DFT results

rhombohedral GaAl intermetallic (R-3m, no. 166), (10-10) facet, t_film = 8.3 Å by RPBE (remark: doubtful) -> density of states within about 0.2 eV of the Fermi level 0.409 states/eV per atom
Zr2SiGe (P21/m) by PW91 -> density of states within about 0.2 eV of the Fermi level 0.260 states/eV per atom
Al, (0001)-oriented slab, t ≈ 12 Å, outermost Al atoms replaced with Co by PBEsol (remark: doubtful) -> density of states within about 0.2 eV of the Fermi level 0.896 states/eV per atom
cubic CoCuAl intermetallic (F-43m, no. 216), (1 1 0) facet, t_film = 7.7 Å by PBE -> density of states within about 0.2 eV of the Fermi level 0.759 states/eV per atom, spin polarisation near the Fermi level -65.24 %, largest spin moment on one atom 1.698 μB
HfTa3 (Cmmm) by WC -> density of states within about 0.2 eV of the Fermi level 1.473 states/eV per atom
(0 1 0) α-ZrSi surface (Pnma, no. 62), t_film = 7.6 Å by PBEsol -> density of states within about 0.2 eV of the Fermi level 0.472 states/eV per atom
tetragonal PdAu₂ intermetallic (I4/mmm, no. 139), (0 0 1) facet, t_film = 17.8 Å by PBE -> density of states within about 0.2 eV of the Fermi level 0.437 states/eV per atom
(0001) hexagonal Ge surface (P6₃/mmc, no. 194), t_film = 7.4 Å by WC -> density of states within about 0.2 eV of the Fermi level 0.444 states/eV per atom
(10-10) NiAs-type VP surface (P6₃/mmc, no. 194), t_film = 10.7 Å by PBEsol -> density of states within about 0.2 eV of the Fermi level 0.862 states/eV per atom
TiNbGe2Si2 (C2), (100) surface, 6.4 Å film by PBEsol -> density of states within about 0.2 eV of the Fermi level 0.567 states/eV per atom
(10-10) δ′-NbN surface, t_film = 10.3 Å by PBEsol -> density of states within about 0.2 eV of the Fermi level 0.525 states/eV per atom
orthorhombic Ni₃Sn intermetallic (Pmmn, no. 59) by r²SCAN (remark: doubtful) -> density of states within about 0.2 eV of the Fermi level 0.602 states/eV per atom
orthorhombic thorium germanide (ThGe₂) (Cmmm, no. 65), (1 0 0) facet, t_film = 8.0 Å by r2SCAN+D3(BJ)-ATM -> density of states within about 0.2 eV of the Fermi level 0.864 states/eV per atom
(1 0 0) orthorhombic Ni₂GeSi surface (Pmn2₁, no. 31), t_film = 6.8 Å by RPBE -> density of states within about 0.2 eV of the Fermi level 0.456 states/eV per atom
monoclinic NiCu₄ intermetallic (C2/m, no. 12) by r²SCAN -> density of states within about 0.2 eV of the Fermi level 0.411 states/eV per atom
Fe2PCl (P4mm), sheet, 1 layer by rev-vdW-DF2 (remark: doubtful) -> density of states within about 0.2 eV of the Fermi level 0.724 states/eV per atom